Computed values

According to DFT-PBEsol, neutral Cd on the As site (Cd_As) (next to 1 Cd, 4 Mg and 2 Zn) in As4 Cd1 Mg4 Zn1 (space group P1) (relative to the pure elements, supercell of 30 atoms) has a defect formation energy of 2.1 eV. According to DFT-PBEsol, a neutral Cu interstitial in CuSi2P3 (space group P3m1) (24-atom cell, from the pure elements) (remark: doubtful: it includes the strain energy of another functional's geometry) has a defect formation energy of 0.4 eV. According to SevenNet-l3i5 (machine-learned potential), a neutral S vacancy (next to 3 Hg and 1 Zn) in HgZnS2 (space group R3m) (28-atom cell, from the pure elements) has a defect formation energy of 0.9 eV. At the DFT (LDA) level, a neutral S-site vacancy (V_S) in Nb1 S2 Se2 W1 (space group P-6m2) (relative to the pure elements, supercell of 24 atoms) (remark: doubtful: it includes the strain energy of another functional's geometry) shows a defect formation energy of 4.0 eV. According to DFT-r2SCAN, a neutral C-site vacancy (V_C) (site 2 of 2) in C3 Hf2 Ta1 (space group Immm) (relative to the pure elements, supercell of 30 atoms) has a defect formation energy of 1.5 eV. According to DFT-r2SCAN, a neutral O vacancy (4-fold site) in Sr2GaSbO6 (space group I4/m) (40-atom cell, from the pure elements) has a defect formation energy of 3.9 eV. At the PBE+D3 level, neutral Te on the Ga site (Te_Ga) in rock-salt gallium telluride (space group Fm-3m) (32-site supercell, μ_Ga at the Ga-rich limit) (remark: doubtful: it includes the strain energy of another functional's geometry) shows a defect formation energy of 1.8 eV. According to DFT (LDA), a neutral O vacancy (site 1 of 4) in Mg2CdZnO4 (space group Pmm2) (32-atom cell, from the pure elements) (remark: doubtful: it includes the strain energy of another functional's geometry) has a defect formation energy of 5.3 eV. At the AM05 level, a neutral Ge-site vacancy (V_Ge) (site 9 of 15) in Ge15 Si1 (space group P3m1) (48-site supercell, μ_Ge at the Ge-rich limit) (remark: doubtful: it includes the strain energy of another functional's geometry) shows a defect formation energy of 2.1 eV. According to PET-OMAD-S (machine-learned potential), a neutral Ga-site vacancy (V_Ga) (next to 4 As) in As1 Ga2 Sb1 (space group R3m) (relative to the pure elements, supercell of 32 atoms) has a defect formation energy of 2.8 eV. According to DFT-PBE, a neutral Hg-site vacancy (V_Hg) in Hg1 Se1 Te1 Zn1 (space group R3m) (relative to the pure elements, supercell of 28 atoms) (remark: doubtful) has a defect formation energy of 0.8 eV. At the DFT-PBE level, a neutral Pb-site vacancy (V_Pb) in Pb2 S1 Se1 (space group R-3m) (relative to the pure elements, supercell of 28 atoms) (remark: doubtful) shows a defect formation energy of 2.4 eV. At the MACE-MPA-0 (machine-learned potential) level, neutral Bi on the Ge site (Bi_Ge) in a sheet of Bi2 Ge1 Te4 (+3% equibiaxial in-plane strain on a 28-atom cell, with the pure elements as reservoirs) shows a defect formation energy of -0.4 eV. According to DFT (LDA), a neutral Mo vacancy (site 2 of 2) in TiMoN2 (space group P3m1) (32-atom cell, from the pure elements) (remark: doubtful: it includes the strain energy of another functional's geometry) has a defect formation energy of 1.9 eV. According to MACE-MPA-0 (machine-learned potential), a neutral Pt interstitial (Pt_i) in Pd1 Pt1 Te4 (space group P2/m) (relative to the pure elements, supercell of 24 atoms) has a defect formation energy of 0.0 eV. At the MACE-MPA-0+D3(BJ) (machine-learned potential) level, a neutral O-site vacancy (V_O) (site 5 of 5) in O6 Pb2 Sn1 Ti1 (space group Amm2) (relative to the pure elements, supercell of 30 atoms) shows a defect formation energy of 3.1 eV. According to DFT-PBEsol, a neutral As-site vacancy (V_As) (next to 2 Ga and 2 In) in As3 Ga1 In2 (space group I-4m2) (relative to the pure elements, supercell of 30 atoms) (remark: doubtful: it includes the strain energy of another functional's geometry) has a defect formation energy of 2.3 eV. According to DFT (LDA), a neutral Cu-on-Y antisite in YCu (space group Pm-3m) (32-atom cell, Y-rich) (remark: doubtful: it includes the strain energy of another functional's geometry) has a defect formation energy of 2.4 eV. According to DFT-PBE, a neutral Zr-site vacancy (V_Zr) in baddeleyite (zirconia) (24-site supercell, μ_O at the O-rich limit) has a defect formation energy of 5.8 eV. At the DFT-r2SCAN level, a neutral Mn-site vacancy (V_Mn) in cubic manganese hexafluorozirconate (relative to the pure elements, supercell of 32 atoms) shows a defect formation energy of 7.8 eV. According to DFT-r2SCAN, a neutral Ti vacancy in TiN (space group I4/mmm) (under +0.75% of biaxial strain in the (001) plane, 54-atom cell, Ti-rich) (remark: doubtful) has a defect formation energy of 3.1 eV. According to PBE+D3(BJ), neutral P on the S site (P_S) (site 2 of 3) in Cd1 P2 S6 Zn1 (space group C2) (relative to the pure elements, supercell of 30 atoms) has a defect formation energy of 2.1 eV. According to PBE+D3(BJ), a neutral O-site vacancy (V_O) in cuprite (cuprous oxide) (24-site supercell, μ_O at the O-rich limit) (remark: doubtful: it includes the strain energy of another functional's geometry) has a defect formation energy of 1.2 eV. According to MS2, neutral Ge on the Si site (Ge_Si) (site 4 of 4) in C5 Ge1 Si4 (space group P3m1) (relative to the pure elements, supercell of 40 atoms) (remark: doubtful: it includes the strain energy of another functional's geometry) has a defect formation energy of 1.1 eV.